glassy InGaZnO4, O atom (bonded to 2 Ga and 1 Zn; 2.45 Å from the defect) at an O vacancy holding one H (charge +1; as H on metal; the missing O was bonded to 2 Ga and 2 Zn; nearest metals Zn at 1.7 Å, Ga at 1.7 Å, Ga at 2.3 Å, Zn at 2.6 Å and Zn at 3.6 Å) | HSE06 on r2SCAN geometries (remark: such values missed their lab check; a learned potential made the glass) | ¹⁷O QCC (C_Q): 4.07 MHz
amorphous In-Ga-Zn oxide (In:Ga:Zn = 5:1:3), O atom (bonded to 2 In and 1 Ga; 3.85 Å from the defect) at interstitial H (charge -1; as a hydroxyl; nearest metals Zn at 2.4 Å, Ga at 2.5 Å, In at 2.6 Å, In at 2.7 Å and In at 2.8 Å) | HSE06 on r2SCAN geometries (remark: such values missed their lab check; a learned potential made the glass; metals trap two of the electrons, and in HSE06 such forms are almost never as stable as charge +1) | ¹⁷O QCC (C_Q): 4.63 MHz
amorphous oxide with a metal composition of In:Ga:Zn = 10:1:1, O atom (bonded to 3 In; 2.90 Å from the defect) at interstitial H (charge -1; as a hydroxyl; nearest metals In at 2.4 Å, In at 2.5 Å, In at 2.6 Å, In at 2.7 Å and In at 2.9 Å) | LAK on r2SCAN geometries (remark: such values missed their lab check; a learned potential made the glass; the structure isn't a minimum in HSE06; it may ionize in a larger cell; metals trap two of the electrons, and in HSE06 such forms are almost never as stable as charge +1; includes a lasting rearrangement of the glass) | ¹⁷O QCC (C_Q): 5.08 MHz
amorphous oxide with a metal composition of In:Ga:Zn = 1:1:4, O atom (bonded to 1 In and 2 Zn; 2.06 Å from the defect) at an O vacancy holding two H (charge +2; as one H on metal and a hydroxyl; the missing O was bonded to 1 Ga and 2 Zn; nearest metals Ga at 1.8 Å, Zn at 1.9 Å, Zn at 2.9 Å, Ga at 3.3 Å and Zn at 3.4 Å) | HSE06 on r2SCAN geometries (remark: such values missed their lab check; a learned potential made the glass) | ¹⁷O QCC (C_Q): -3.60 MHz
amorphous oxide with a metal composition of In:Ga:Zn = 2:1:1, O atom (bonded to 2 In and 1 Ga at 1.89 to 2.19 Å), defect-free, quenched sample 4 | r2SCAN with semicore states (remark: such values missed their lab check; a learned potential made the glass; the sign means little, as η is near 1) | ¹⁷O QCC (C_Q): 4.98 MHz
a-In-Ga-O (cation ratio In:Ga = 2:1), O atom (bonded to 3 In and 1 Ga; 3.88 Å from the defect) at an O vacancy holding two H (charge 0; as two H on metals; the missing O was bonded to 4 In; nearest metals In at 2.1 Å, In at 2.2 Å, In at 2.6 Å, In at 2.6 Å and In at 3.5 Å) | r2SCAN (remark: such values missed their lab check; a learned potential made the glass) | ¹⁷O QCC (C_Q): -1.63 MHz | asymmetry parameter η of the electric field gradient tensor: 0.10
amorphous oxide with a metal composition of In:Ga:Zn = 3:1:2, O atom (bonded to 3 Ga; 3.04 Å from the defect) at an O vacancy (charge +2; the missing O was bonded to 2 In and 1 Ga; nearest metals In at 2.3 Å, In at 2.4 Å, Ga at 2.6 Å, Zn at 3.4 Å and Ga at 3.5 Å) | HSE06 on r2SCAN geometries (remark: such values missed their lab check; a learned potential made the glass) | ¹⁷O QCC (C_Q): 6.71 MHz
glassy Ga2O3, O atom (bonded to 3 Ga at 1.83 to 1.93 Å) (the lower in coupling of 2 such), defect-free, quenched sample 2 | r2SCAN with semicore states (remark: such values missed their lab check; a learned potential made the glass) | ¹⁷O QCC (C_Q): 5.96 MHz
amorphous oxide with a metal composition of In:Ga:Zn = 5:1:6, O atom (bonded to 2 In and 1 Zn; 3.41 Å from the defect) at interstitial H (charge -1; as a hydroxyl; nearest metals Zn at 2.3 Å, Zn at 2.4 Å, In at 2.7 Å, In at 2.7 Å and In at 3.1 Å) | LAK on r2SCAN geometries (remark: such values missed their lab check; a learned potential made the glass; metals trap two of the electrons, and in HSE06 such forms are almost never as stable as charge +1; includes a lasting rearrangement of the glass) | ¹⁷O QCC (C_Q): 2.86 MHz
amorphous oxide with a metal composition of In:Ga:Zn = 4:2:3, O atom (bonded to 3 In and 1 Ga at 1.90 to 2.29 Å), defect-free, quenched sample 6 | HSE06 on r2SCAN geometries (remark: such values missed their lab check; a learned potential made the glass) | ¹⁷O QCC (C_Q): 3.86 MHz
a-In-Ga-O (cation ratio In:Ga = 1:1), O atom (bonded to 3 In and 1 Ga; 3.72 Å from the defect) at interstitial H (charge +1; as a hydroxyl; nearest metals Ga at 2.4 Å, Ga at 2.5 Å, In at 2.5 Å, In at 2.6 Å and Ga at 3.1 Å) | r2SCAN (remark: such values missed their lab check; a learned potential made the glass) | ¹⁷O QCC (C_Q): -1.66 MHz | asymmetry parameter η of the electric field gradient tensor: 0.43
amorphous oxide with a metal composition of In:Ga:Zn = 2:1:2, O atom (bonded to 2 In and 1 Ga; to 2 In, 1 Ga and 1 Zn without the defect; 2.76 Å from the defect) at an O vacancy (charge 0; the missing O was bonded to 3 In and 1 Ga; nearest metals Ga at 1.8 Å, In at 2.0 Å, In at 2.4 Å, In at 2.5 Å and Ga at 3.5 Å) | HSE06 on r2SCAN geometries (remark: such values missed their lab check; a learned potential made the glass) | ¹⁷O QCC (C_Q): 3.63 MHz
amorphous oxide with a metal composition of In:Ga:Zn = 1:3:2, O atom (bonded to 1 In and 3 Zn; 3.31 Å from the defect) at an O vacancy holding one H (charge -1; as H on metal; the missing O was bonded to 2 In, 1 Ga and 1 Zn; nearest metals Ga at 1.8 Å, In at 1.9 Å, Zn at 2.6 Å, In at 3.0 Å and Ga at 3.6 Å) | HSE06 on r2SCAN geometries (remark: such values missed their lab check; a learned potential made the glass; it may ionize in a larger cell; metals trap two of the electrons, and in HSE06 such forms are almost never as stable as charge +1) | ¹⁷O QCC (C_Q): -3.33 MHz
amorphous In-Ga oxide (In:Ga = 3:1), O atom (bonded to 2 In and 1 Ga; to 3 In and 1 Ga without the defect; 3.62 Å from the defect) at interstitial H (charge -1; as H on metal; nearest metals In at 1.8 Å, In at 2.1 Å, In at 3.1 Å, In at 3.5 Å and In at 3.7 Å) | HSE06 on r2SCAN geometries (remark: such values missed their lab check; a learned potential made the glass; usually not the lowest form at this charge) | ¹⁷O QCC (C_Q): 4.69 MHz
amorphous oxide with a metal composition of In:Ga:Zn = 3:1:1, O atom (bonded to 4 In; 2.99 Å from the defect) (the higher in coupling of 2 such) at interstitial H (charge -1; as H on metal; nearest metals In at 2.0 Å, In at 2.0 Å, In at 2.8 Å, In at 2.9 Å and In at 3.0 Å) | HSE06 on r2SCAN geometries (remark: such values missed their lab check; a learned potential made the glass; usually not the lowest form at this charge; includes a lasting rearrangement of the glass) | ¹⁷O QCC (C_Q): 2.83 MHz
amorphous In-Ga-Zn oxide (In:Ga:Zn = 1:3:6), O atom (bonded to 2 Ga and 2 Zn; to 2 Ga and 1 Zn without the defect; 3.62 Å from the defect) at interstitial H (charge -1; as H on metal; nearest metals Ga at 1.7 Å, Zn at 1.8 Å, Ga at 2.2 Å, Ga at 2.6 Å and In at 3.5 Å) | LAK on r2SCAN geometries (remark: such values missed their lab check; a learned potential made the glass; usually not the lowest form at this charge) | ¹⁷O QCC (C_Q): -4.07 MHz